Simulation summary

compound, space group, case, functional, remark, min. optical phonon freq. at Γ (imag. as negative) [cm-1]
C₈H₂₈F₁₀N₄O₂Ti₂, "P2₁/c, #14", under an applied pressure of 2.5 GPa, r2SCAN, not the ground state, 51.06